[PET-OMATPES (a learned potential that was trained on r²SCAN), at its own relaxed structure and not DFT's] antifluorite rubidium sulphide (#225): formation enthalpy = -1.28 eV/atom; vs measured: formation enthalpy -83.2 kcal/mol (298 K)
[MACE-MPA-0 (a learned potential that was trained on PBE), at its own relaxed structure and not DFT's] β-LiAl (Fd-3m): formation enthalpy = -0.18 eV/atom; vs measured: formation enthalpy -13 kcal/mol, or -0.282 eV/atom (298 K)
[DFT (PBEsol)] perovskite BaZrS3 (Pnma): formation enthalpy = -1.90 eV/atom
[BEEF-vdW] cerium tritelluride (#63): formation enthalpy = -1.00 eV/atom